When BiTe (P4/mmm) is calculated with r2SCAN, the density of states within about 0.4 eV of the Fermi energy is 0.478 states/eV per atom and the energy relative to the rock-salt phase is 4.63 meV/atom.
We ran vdW-DF-C09 on Al3InNb12 (Pmmm) (-0.75% uniaxial strain parallel to [010]) and found that its density of states within about 0.4 eV of the Fermi energy is 1.222 states/eV per atom.
When Sn8Ge3C5 (Pm) is calculated with r2SCAN, the density of states within about 0.4 eV of the Fermi energy is 0.262 states/eV per atom.
We ran r²SCAN+SOC on RuGe2 (I4/mcm) and found that its density of states within about 0.4 eV of the Fermi energy is 0.497 states/eV per atom.
We ran PBEsol on MoNb2TaC4 (P1) (chemically ordered, P1) (remark: doubtful: the cells may differ in a second way, such as a distortion that only some of them made, so their differences needn't come from the stated change) and found that its density of states within about 0.4 eV of the Fermi energy is 0.321 states/eV per atom and its relative energy vs. C2/m ordering is -4.479 meV/atom.
We ran PBEsol on Zn9Se8 (Fm-3m) (in the Co9Se8 lattice) and found that its density of states within about 0.4 eV of the Fermi energy is 0.158 states/eV per atom.
When Ni2CoPtSi8 (R-3m) (at 6 GPa) is calculated with MS-PBEl, the density of states within about 0.4 eV of the Fermi energy is 0.192 states/eV per atom.
We ran r²SCAN+rVV10 on CaRhIn (Pnma) and found that its density of states within about 0.4 eV of the Fermi energy is 0.483 states/eV per atom.
We ran r2SCAN on MnFePdNi9 (P4mm) and found that its density of states within about 0.4 eV of the Fermi energy is 0.789 states/eV per atom, its spin polarisation in the vicinity of the Fermi level is -58.75 % and its highest spin magnetic moment among all atomic sites is 3.601 μ_B.
When Ga6N2P3As (P3m1) is calculated with HSE06, the density of states within about 0.4 eV of the Fermi energy is 0.032 states/eV per atom.
We ran PBEsol on PdCo2La6 (P-31m) (P-31m configuration, 33% heteroatomic pairs) and found that its density of states within about 0.4 eV of the Fermi energy is 1.102 states/eV per atom and its total energy with respect to the P-31m configuration with 67% unlike-atom pairs is 9.608 meV/atom.
We ran GFN1-xTB (tight binding) on Si5Ge6C (Pm) (at 6 GPa) and found that its density of states within about 0.4 eV of the Fermi energy is 0.125 states/eV per atom.
We ran OFR2 on BiIn2Ni3 (P6/mmm) (P6/mmm configuration, 67% heteroatomic pairs) (remark: doubtful: a label or description may not fit the structure that was computed) and found that its density of states within about 0.4 eV of the Fermi energy is 0.681 states/eV per atom.
When Zn5Au (P21/m) (-2.25% biaxial (010) strain at constant perpendicular cell length) is calculated with PBEsol, the density of states within about 0.4 eV of the Fermi energy is 0.253 states/eV per atom, the strain-induced change in total energy is 11.22 meV/atom and the avg. in-plane stress (+ = tension) is -5.349 GPa.
When V2KS2O (P4/mmm) (under biaxial strain of +1.6% in the (001) plane) is calculated with HSE06, the density of states within about 0.4 eV of the Fermi energy is 0.157 states/eV per atom, the highest spin magnetic moment among all atomic sites is 1.879 μ_B, the strain-induced change in total energy is 7.115 meV/atom and the avg. in-plane stress (+ = tension) is 3.765 GPa.
We ran r2SCAN on Mn7S2Te5 (R3m) (in the Zn7S2Te5 lattice) and found that its density of states within about 0.4 eV of the Fermi energy is 0.278 states/eV per atom, its spin polarisation in the vicinity of the Fermi level is -57.47 % and its highest spin magnetic moment among all atomic sites is 4.462 μ_B.